Simulation summary

TASK predicts that oxygen interstitial near the heterointerface of an amorphous SiO2 film on amorphous InGaZnO4 (3.2 Å into the amorphous InGaZnO4 from interface 2, bonded to 2 In + 1 O at charge +1, bonded to 3 In + 1 Zn at charge -2) (remark: one site in one model; the glass itself may hold the carrier; includes a wider rearrangement of the stack; the same calculation in HSE06 missed its lab check) has a (+1/0) charge transition level above the VBM of amorphous InGaZnO4 of 0.48 eV.
HSE predicts that O vacancy near the amorphous Al2O3/amorphous InGaZnO4 interface (5.1 Å deep in the a-InGaZnO4 layer measured from interface 1, bonded to 2 Ga and 2 Zn) (remark: one site in one model; one charge is only metastable; the glass itself may hold the carrier; includes a wider rearrangement of the stack; not converged with the cell's size; a lower structure may be missing; this method missed its lab check) has a (+2/0) charge transition level above the VBM of amorphous InGaZnO4 of 3.24 eV, a separation between the amorphous InGaZnO4 conduction-band edge and the +2/0 trap level, E_C − E_t of -0.62 eV, a (+2/0) charge transition level above the VBM of amorphous Al2O3 of 2.80 eV and a separation between the amorphous Al2O3 conduction-band edge and the +2/0 trap level, E_C − E_t of 2.63 eV.